First-principles data

We ran r²SCAN shifted to the HSE06 gap on ErScS3 in Pnma, #62 and found that its static index of refraction (electronic only) is 2.60, its high-frequency dielectric constant is 6.74, its n(589 nm) is 2.78, its double refraction at long wavelengths is 0.065, its Δn at 589 nm is 0.082 and its ν_d is 10.
When InGaHfCl6 in P312, #149 is calculated with r²SCAN+rVV10 shifted to the HSE06 gap, the static index of refraction (electronic only) is 1.98, the high-frequency dielectric constant is 3.91, the n(589 nm) is 2.07, the double refraction at long wavelengths is 0.089, the Δn at 589 nm is 0.116 and the ν_d is 14.
We ran r²SCAN+rVV10 shifted to the HSE06 gap on CsInCl2F2 in P4/mmm, #123 and found that its static index of refraction (electronic only) is 1.62, its high-frequency dielectric constant is 2.63, its n(589 nm) is 1.64, its double refraction at long wavelengths is 0.082, its Δn at 589 nm is 0.091 and its ν_d is 48.
When RbBeH3 in P2_1/c, #14 is calculated with r²SCAN shifted to the HSE06 gap, the static index of refraction (electronic only) is 1.58, the high-frequency dielectric constant is 2.50, the n(589 nm) is 1.61, the double refraction at long wavelengths is 0.011, the Δn at 589 nm is 0.013 and the ν_d is 35.
We ran r²SCAN+U shifted to the HSE06 gap on MgInMoO4 in Imma, #74 and found that its static index of refraction (electronic only) is 2.03, its high-frequency dielectric constant is 4.11, its n(589 nm) is 2.09, its double refraction at long wavelengths is 0.052, its Δn at 589 nm is 0.063 and its threshold energy for direct absorption of 1 per micrometer is 3.40 eV.
We ran r²SCAN+U shifted to the HSE06 gap on FeBPO4(OH)2 in P3_221, #154 and found that its static index of refraction (electronic only) is 1.64, its high-frequency dielectric constant is 2.69, its n(589 nm) is 1.65, its double refraction at long wavelengths is 0.036, its Δn at 589 nm is 0.037 and its ν_d is 68.
When SrAgBrCl2 in P2_1/m, #11 is calculated with r²SCAN+rVV10 shifted to the HSE06 gap, the static index of refraction (electronic only) is 1.77, the high-frequency dielectric constant is 3.13, the n(589 nm) is 1.80, the double refraction at long wavelengths is 0.068, the Δn at 589 nm is 0.077 and the ν_d is 34.
We ran r²SCAN+U shifted to the HSE06 gap on SrMnSeO6 in P312, #149 and found that its static index of refraction (electronic only) is 2.02, its high-frequency dielectric constant is 4.08, its n(589 nm) is 2.09, its double refraction at long wavelengths is 0.156, its Δn at 589 nm is 0.187 and its ν_d is 21.
When NiV2F12 in P-1, #2 is calculated with r²SCAN+U+rVV10 shifted to the HSE06 gap, the static index of refraction (electronic only) is 1.82, the high-frequency dielectric constant is 3.32, the n(589 nm) is 1.89, the double refraction at long wavelengths is 0.042, the Δn at 589 nm is 0.049 and the ν_d is 14.
When BaYMnTe4 in P2_1/m, #11 is calculated with r²SCAN+rVV10 shifted to the HSE06 gap, the static index of refraction (electronic only) is 4.77, the high-frequency dielectric constant is 22.8, the n(589 nm) is 2.99, the double refraction at long wavelengths is 4.289, the Δn at 589 nm is 1.793 and the threshold energy for direct absorption of 1 per micrometer is 0.59 eV.
We ran r²SCAN shifted to the HSE06 gap on CsNaTc2O8 in R-3m, #166 and found that its static index of refraction (electronic only) is 1.90, its high-frequency dielectric constant is 3.62, its n(589 nm) is 1.96, its double refraction at long wavelengths is 0.005, its Δn at 589 nm is 0.006 and its ν_d is 23.
We ran r²SCAN+rVV10 shifted to the HSE06 gap on AuSbS2 in R-3m, #166 and found that its static index of refraction (electronic only) is 3.21, its high-frequency dielectric constant is 10.3, its n(589 nm) is 3.92, its double refraction at long wavelengths is 0.334, its Δn at 589 nm is 0.370 and its threshold energy for direct absorption of 1 per micrometer is 2.34 eV.
When Li2SrNb2O7 in Cmcm is calculated with r²SCAN shifted to the HSE06 gap, the static index of refraction (electronic only) is 2.11, the high-frequency dielectric constant is 4.46, the n(589 nm) is 2.18, the double refraction at long wavelengths is 0.030, the Δn at 589 nm is 0.020 and the ν_d is 22.
When AlNb3(AsO4)6 in R3, #146 is calculated with r²SCAN shifted to the HSE06 gap, the static index of refraction (electronic only) is 1.81, the high-frequency dielectric constant is 3.27, the n(589 nm) is 1.85, the double refraction at long wavelengths is 0.008, the Δn at 589 nm is 0.009 and the ν_d is 29.
We ran r²SCAN+rVV10 shifted to the HSE06 gap on NaTl2AgI4 in P2/m, #10 and found that its static index of refraction (electronic only) is 2.33, its high-frequency dielectric constant is 5.41, its n(589 nm) is 2.49, its double refraction at long wavelengths is 0.112, its Δn at 589 nm is 0.155 and its ν_d is 10.
When Na2Li3TlBr6 in C2/m, #12 is calculated with r²SCAN+rVV10 shifted to the HSE06 gap, the static index of refraction (electronic only) is 1.88, the high-frequency dielectric constant is 3.53, the n(589 nm) is 1.93, the double refraction at long wavelengths is 0.044, the Δn at 589 nm is 0.051 and the ν_d is 25.
We ran r²SCAN+rVV10 shifted to the HSE06 gap on BaSbTe3 in P2_12_12_1, #19 and found that its static index of refraction (electronic only) is 4.26, its high-frequency dielectric constant is 18.1, its n(589 nm) is 3.75, its double refraction at long wavelengths is 1.191, its Δn at 589 nm is 0.416 and its threshold energy for direct absorption of 1 per micrometer is 0.98 eV.
When MgZnO2 in R-3m, #166 is calculated with r²SCAN shifted to the HSE06 gap, the static index of refraction (electronic only) is 1.85, the high-frequency dielectric constant is 3.43, the n(589 nm) is 1.88, the double refraction at long wavelengths is 0.005, the Δn at 589 nm is 0.006 and the ν_d is 47.
When BiUTiO6 in P-31c is calculated with r²SCAN+U shifted to the HSE06 gap, the static index of refraction (electronic only) is 2.28, the high-frequency dielectric constant is 5.19, the n(589 nm) is 2.36, the double refraction at long wavelengths is 0.136, the Δn at 589 nm is 0.142 and the ν_d is 20.
We ran r²SCAN shifted to the HSE06 gap + SOC on Li2SrCaBi2 in P-3m1, #164 and found that its static index of refraction (electronic only) is 3.38, its high-frequency dielectric constant is 11.4, its n(589 nm) is 4.07, its double refraction at long wavelengths is 0.200, its Δn at 589 nm is 0.364 and its threshold energy for direct absorption of 1 per micrometer is 0.88 eV.
When CeFe2GeO6 in C2/m is calculated with r²SCAN+U shifted to the HSE06 gap, the static index of refraction (electronic only) is 2.18, the high-frequency dielectric constant is 4.75, the n(589 nm) is 2.36, the double refraction at long wavelengths is 0.047, the Δn at 589 nm is 0.036 and the threshold energy for direct absorption of 1 per micrometer is 2.15 eV.
We ran r²SCAN+rVV10 shifted to the HSE06 gap on C36H20N10O10Pb2 in P-1 and found that its static index of refraction (electronic only) is 1.93, its high-frequency dielectric constant is 3.72, its n(589 nm) is 2.01, its double refraction at long wavelengths is 0.472, its Δn at 589 nm is 0.545 and its ν_d is 16.
We ran r²SCAN shifted to the HSE06 gap + SOC on BiCl2F in Immm, #71 and found that its static index of refraction (electronic only) is 2.10, its high-frequency dielectric constant is 4.40, its n(589 nm) is 2.22, its double refraction at long wavelengths is 0.414, its Δn at 589 nm is 0.479 and its ν_d is 11.
When C6H12Li2O12S2 in P-1, #2 is calculated with r²SCAN+rVV10 shifted to the HSE06 gap, the static index of refraction (electronic only) is 1.69, the high-frequency dielectric constant is 2.85, the n(589 nm) is 1.72, the double refraction at long wavelengths is 0.230, the Δn at 589 nm is 0.261 and the ν_d is 27.